DFT results

compound	space group	method	mean density of states in a window of roughly ±0.4 eV centred on E_F [states/eV per atom]
Mg14NiSn	Amm2	SCAN+rVV10	0.381